{"formula": "rhombohedral GaHf2C", "sg": "R-3m, No. 166", "xc": "PBEsol", "calculated band gap E_g [eV]": 0.0}
{"formula": "tetragonal Cu2Ca3O4Br2", "sg": "I4/mmm, No. 139", "case": "two-dimensional (2D) nanosheet, 1-layer-thick film", "xc": "HSE12s", "calculated band gap E_g [eV]": 0.0}
{"formula": "orthorhombic W2Ir2ZrHf", "sg": "Imm2, No. 44", "xc": "LDA", "calculated band gap E_g [eV]": 0.0}
{"formula": "Sn3GeTe4", "sg": "Amm2", "xc": "HISS", "calculated band gap E_g [eV]": 0.0}
{"formula": "MnSeO4", "sg": "Cmcm", "xc": "r2SCAN", "remark": "doubtful", "calculated band gap E_g [eV]": 1.1}
{"formula": "orthorhombic Cd2Mg2Cs4Sb3As", "sg": "Fmm2, No. 42", "xc": "LDA", "calculated band gap E_g [eV]": 0.3}
{"formula": "trigonal Th2N2Se(11-20) slab", "sg": "P-3m1, No. 164", "case": "film 8.0 angstroms in thickness", "xc": "HISS", "calculated band gap E_g [eV]": 2.8}
{"formula": "monoclinic ordered HfS1.5Te0.5", "sg": "Pm, No. 6", "case": "two-dimensional (2D) nanosheet, 2-layer slab", "xc": "r²SCAN+D3(BJ)", "calculated band gap E_g [eV]": 0.2}
{"formula": "monoclinic InSb3S2Te4", "sg": "Pm, No. 6", "xc": "r²SCAN+rVV10", "calculated band gap E_g [eV]": 0.4}
{"formula": "trigonal ZnHg2STe2(11-20) slab", "sg": "P3m1, No. 156", "case": "film 8.7 angstroms in thickness", "xc": "HSEsol", "calculated band gap E_g [eV]": 1.6}
{"formula": "tetragonal MnTl2BrCl5", "sg": "I4mm, No. 107", "xc": "HSE06", "calculated band gap E_g [eV]": 1.2}
{"formula": "tetragonal Au4RhY5(101) slab", "sg": "P4/mmm, No. 123", "case": "film 10.3 angstroms in thickness", "xc": "vdW-DF", "calculated band gap E_g [eV]": 0.0}